Calculated properties

RPBE predicts that PbF2 in Fm-3m has an E_f of -2.3 eV per atom. In experiments on PbF2 (Fm-3m), the formation enthalpy is -161.6 kcal/mol (β, 298 K).
PBE+D3(BJ) gives MoReS3Se in P3m1 a cell parameter a of 3.137 angstrom, a lattice constant c of 12.34 angstrom, a density of 7.219 g/cm^3, an average nearest-neighbor distance ⟨dNN⟩ of 2.417 angstrom, a shortest bond length from Re to its first coordination sphere of 2.361 angstrom and a maximum first-shell bond length around rhenium of 2.583 angstrom.
DFT-LDA predicts that SrNbSbS6 in P312 has an E_f of -0.9 eV per atom.
DFT (PBE) gives Mg2CdZnTe4 in Cm a calculated band-gap energy of 1.3 eV.
DFT (PBEsol) gives MnFePtPd in Cmmm (ε_biax = +2% in the (001) plane) an average DOS within approximately ±0.2 eV of the Fermi level of 0.987 states/eV per atom, a spin polarisation in the vicinity of the Fermi level of -50.56 %, a largest local magnetic moment (spin contribution) of 3.576 μB, an E_strain of 12.14 meV atom⁻¹ and a mean in-plane normal stress in the tension-positive convention of 6.911 GPa.
DFT (PBE) gives Cr2CoGa in Fm-3m a density of 7.559 g/cm^3, an average nearest-neighbor distance ⟨dNN⟩ of 2.551 angstrom, a cell parameter a of 5.891 angstrom and a mean distance between the chromium site and the 8 closest atoms of 2.551 angstrom.
PET-OMat-S (machine-learned potential) predicts that MoRuSe2Te2 in P2/m (P = 4 GPa) has a mean atomic volume of 21 A^3/atom.
DFT (PBE) gives RuCoSi4 in P4/mmm (P = 12 GPa) a mean atomic volume of 13 A^3/atom.